AlInCs2F6 (#225), gap: HSE06, wavelength: 193, thickness: 500 / r2SCAN meta-GGA / theoretical Kane energy of the transition across the least direct gap 2.12 eV